Calculated properties

We ran r2SCAN+rVV10 on LaBi3O4Br4 in Amm2, no. 38 and found that its electron mass (along b) is 0.28 m_e, its electron mass (along a) is 0.28 m_e and its electron mass (along c) is 0.52 m_e.
We ran r2SCAN+rVV10 on Cs3Ca2At2Br5 in I4/mmm, no. 139 and found that its electron mass (in the ab plane) is 0.32 m_e and its electron mass (along c) is 0.35 m_e.
When BeSiP2 in I-42d, no. 122 is calculated with r2SCAN, the electron mass (in the ab plane) is 0.39 m_e and the electron mass (along c) is 0.31 m_e.
We ran r2SCAN+rVV10 on C2H10AlN in P2_1/c, no. 14 and found that its electron mass (along b) is 1.1 m_e, its electron mass (at 10° from [10−1]) is 1.7 m_e and its electron mass (at 5° from [101]) is 2.0 m_e.
When YS2 in C2/m, no. 12 is calculated with r2SCAN, the electron mass (at 7° from [10−1]) is 0.23 m_e, the electron mass (along b) is 0.84 m_e and the electron mass (at 18° from [101]) is 1.2 m_e.
We ran r2SCAN on CsPu(SO4)2 in P-1, no. 2 and found that its electron mass (at 10° from the normal to the bc plane) is 16 m_e and its electron mass (at 3° from b) is 28 m_e.
We ran r2SCAN+U on BaMgWF7 in P2_1/c, no. 14 and found that its electron mass (at 11° from a) is 0.52 m_e, its electron mass (along b) is 0.54 m_e and its electron mass (at 11° from the normal to the ab plane) is 0.58 m_e.
We ran r2SCAN+rVV10 on RbAuSe2 in P4/mbm and found that its electron mass (in the ab plane) is 2.9 m_e and its electron mass (along c) is 0.26 m_e.
We ran r2SCAN+rVV10 on CsRbNaP in P-3m1, no. 164 and found that its electron mass (in the ab plane) is 0.19 m_e and its electron mass (along c) is 0.26 m_e.
When Rb5NaF6 in C2/m is calculated with r2SCAN, the electron mass (along b) is 0.51 m_e and the electron mass (across that direction) is 0.50 m_e.
When Ba(NO3)Cl in Pnma, no. 62 is calculated with r2SCAN, the electron mass (along b) is 2.1 m_e, the electron mass (along a) is 3.6 m_e and the electron mass (along c) is 6.6 m_e.
When BaCoCl4 in I4_1/amd, no. 141 is calculated with r2SCAN+U+rVV10, the electron mass (in the ab plane) is 21 m_e.
When ThGeO4 in I4_1/a, no. 88 is calculated with r2SCAN, the electron mass (in the ab plane) is 0.79 m_e and the electron mass (along c) is 0.69 m_e.
When Na3CePr2S6 in C2/m, no. 12 is calculated with r2SCAN+rVV10, the electron mass (at 4° from the normal to the ab plane) is 0.67 m_e and the electron mass (across that direction) is 0.62 m_e.
When ScNpCl6 in C2/m, no. 12 is calculated with r2SCAN+rVV10, the electron mass (at 4° from [101]) is 1.1 m_e, the electron mass (along b) is 2.4 m_e and the electron mass (at 3° from [10−1]) is 5.1 m_e.
When Ba3LuRu2O9 in P63/mmc is calculated with r2SCAN, the electron mass (in the ab plane) is 6.9 m_e.